Computed values

## NbS in No. 164
rev-vdW-DF2 results
D(E) averaged from about 0.4 eV below to about 0.4 eV above EF: 0.626 states/eV per atom

## NbP4 in C2/c
PBEsol+DMFT results
highest long-lived on-site d-electron moment in the paramagnetic (PM) phase: 0.241 Bohr magnetons
max. d-shell μ_inst: 1.760 Bohr magnetons
mass enhancement m*/m: 1.180

## Fr2PdBr6 in Fm-3m, neutral Br vacancy, 36-atom cell, from the pure elements
r2SCAN+D3(BJ)-ATM results
ΔEf: 1.11 eV

## Ag4Al3 in I4/mmm
EAM (force field) results
V/N: 16.7 Å³ per atom

## Pd2Cu in I4/mmm, (001) surface, 11.0 Å film
r²SCAN results
remark: doubtful
D(E) averaged from about 0.2 eV below to about 0.2 eV above EF: 1.111 states/eV per atom

## Mo2As3 in No. 12
r²SCAN results
D(E) averaged from about 0.4 eV below to about 0.4 eV above EF: 0.404 states/eV per atom

## ScHf3C2S2 (11-20) in No. 156, 6.7 Å thick
r²SCAN results
D(E) averaged from about 0.2 eV below to about 0.2 eV above EF: 0.471 states/eV per atom

## Hf2VSnS8 in No. 10, nanosheet, 2L
PBEsol+DMFT results
highest long-lived on-site d-electron moment in the paramagnetic (PM) phase: 1.073 Bohr magnetons
max. d-shell μ_inst: 1.854 Bohr magnetons
mass enhancement m*/m: 2.739